| Formula | Case | Functional | Remark | Electric quadrupole interaction constant C_Q(⁶⁷Zn) [MHz] | η (EFG) |
|---|---|---|---|---|---|
| InGaZnO$_4$ quenched into the amorphous state at 270 K ps⁻¹ | Zn atom (bonded to 5 O; to 4 O without the defect; 2.97 Å from the defect) at interstitial H (charge -1; as H on metal; nearest metals Zn at 1.7 Å, Zn at 1.7 Å, Zn at 2.4 Å, Zn at 2.5 Å and Zn at 3.0 Å) | DFT (r2SCAN) | such values missed their lab check; a learned potential made the glass; usually not the lowest form at this charge; the sign means little, as η is near 1 | -24.9 | 0.93 |